When an O atom (neighbours Zn at 1.96 Å (which has 4 O), Ga at 2.03 Å (5 O), In at 2.13 Å (5 O), In at 2.29 Å (6 O); 2.71 Å from the defect) at an O vacancy (charge +2; the missing O was bonded to 1 In, 1 Ga and 2 Zn; nearest metals Zn at 2.2 Å, Zn at 2.4 Å, In at 2.4 Å, Ga at 3.0 Å and In at 3.6 Å) in a-InGaZnO<sub>4</sub> is calculated with LAK ΔSCF on r2SCAN geometries (remark: not checked against measurements; a learned potential made the glass; includes a lasting rearrangement of the glass; without the cell's charged background, about 0.2 eV higher per unit of positive charge), the O 1s core-level shift (CLS) from the mean O binding energy in the pristine film is 0.11 eV.
We ran r2SCAN on r2SCAN+rVV10 geometries on a surface O atom (bonded to H and Si, and to Al of the adsorbate; level with the adsorbate-free surface's top heavy atom) beside the adsorbed product of the step O-AlMe(OiPr)* + H → O-Al(OiPr)* + CH4 (earlier: AlMe2(OiPr) monomer binds at O-H and loses Me as CH4) on low-cristobalite SiO<sub>2</sub> (101) facet terminated by single silanols at 4.9/nm² (coverage 0.61 per nm²) (remark: the product may have lower forms) and found that its ground-state Bader charge of O is -1.55 e and its final-state Bader charge of O, including the core-hole charge is -1.13 e.